DFT results

With r2SCAN+rVV10, we obtain for one Cr adatom on O/TiN(111) (θ_O = 1 ML, O on the sites of the next N layer) (remark: an idealized termination) a shortest adatom–O bond length at the global-minimum site of 2.05 Å, a vertical adatom height in the most favourable adsorption site, referenced to the clean surface's outermost atom of 1.27 Å, a q_Bader at the most stable adsorption site of 1.16 e and a Hirshfeld spin moment (absolute value) of the adsorbed atom at its global-minimum adsorption site of 4.14 Bohr magnetons. Calculations on a single Na adatom on a bare TiO2 anatase (101) slab with r2SCAN+rVV10 yield a shortest adatom–O bond length at the global-minimum site of 2.18 Å, a vertical adatom height in the most favourable adsorption site, referenced to the clean surface's outermost atom of 1.00 Å, a q_Bader at the most stable adsorption site of 0.91 e and a Hirshfeld spin moment (absolute value) of the adsorbed atom at its global-minimum adsorption site of 0.00 Bohr magnetons.